DFT results

monoclinic HfO2 (P21/c), Sr on Hf's site next to a vacancy of O, on the O site with 3 Hf neighbours at a mean 2.08 Å, net spin 1 μB at charge -1 and 0 μB at charge -2 / DD-r²SCAN (remark: such barriers missed their lab check, and real ones can be far lower) / classical electron capture barrier at charge -1 from the configuration coordinate diagram: 0.01 eV / non-radiative electron-capture barrier by Marcus theory, starting from charge state -1: 0.00 eV
beta-gallium(III) oxide, vacancy–S defect pair (V_Ga–S_O), 4 O around the Ga site (mean 1.84 Å) and 3 Ga around the O site (mean 1.87 Å), M = 1 μ_B for charge +2, 0 μ_B for charge +1, charge +1 in its metastable form / HSE06 hybrid DFT (remark: it has rearranged away from the named sites; one charge is never the lowest (negative U); the same atoms are lower as another defect; such barriers missed their lab check, and real ones can be far lower) / classical electron capture barrier at charge +2 from the configuration coordinate diagram: 0.01 eV / non-radiative electron-capture barrier by Marcus theory, starting from charge state +2: 0.01 eV
ordered Hf0.5Zr0.5O2 (#7), S incorporated on the O sublattice (S_O), 2Hf+1Zr-coordinated O site (mean 2.11 Å), net spin polarization 0 μB in the +4 charge state and 1 μB in the +3 charge state, +4 state taken in its metastable configuration / HSE06 hybrid DFT (remark: it has rearranged away from the named sites; one charge is never the lowest (negative U); the host also self-traps holes; such barriers missed their lab check, and real ones can be far lower) / classical activation energy for hole capture at charge +3, from the CC diagram: 0.01 eV / Marcus hole-capture barrier, q = +3: 0.00 eV